| Formula | Symmetry | System | Functional | Remark | Result |
|---|---|---|---|---|---|
| Sc2SnTe4 | No. 12 | - | HSE | - | magnetic moment 0.00 μ_B/atom |
| Mn2Pd9Sb (100) | No. 123 | - | r²SCAN | - | surface energy per unit area 1.55 J/m2 |
| MgMn2Sb2 | No. 164 | - | r²SCAN | - | enthalpy of formation -0.27 eV per atom |
| Cd3Al2Ge3O12 | No. 230 | - | r²SCAN | - | mean atomic volume 11.1 Å³ per atom |
| ThCr2B6 | No. 71 | - | r²SCAN | - | photon-energy span of the hyperbolic band 0.00 eV; CIELAB chroma 5; CIELAB lightness 77.9; colour coordinate a* 0.00; b* 5; minimum ħω_p over polarizations 3.04 eV |
| scheelite SrWO4 | I41/a | carriers: electrons | PBEsol, with HSE06's band energies | not converged | electron mobility along the highest-mobility axis (full matrix elements) 3 cm²/(V s) |
| Nd4Al2O9 | No. 14 | - | r²SCAN | - | enthalpy of formation -3.57 eV per atom |
| La2NiZrO6 | No. 14 | - | r²SCAN+U | - | shear modulus μ 70 GPa; elastic modulus (E) 183 GPa |